| Crystal | System | Functional | Mean Z* of Mg [e] | Mean Z* of Hf [e] | Mean Z* of Zr [e] | Mean Z* of O [e] |
|---|---|---|---|---|---|---|
| t-phase Hf0.5Zr0.5O2 (P42/nmc) with 3.12% Mg (cation-site basis) and 1.56% compensating O vacancies (O-site basis) | -3% biaxial strain relative to the polar phase's (001) plane, lowest-energy orientation for this phase, one Zr16Hf15MgO63 SQS cell | r2SCAN+rVV10 | 2.30 | 5.27 | 5.39 | -2.66 |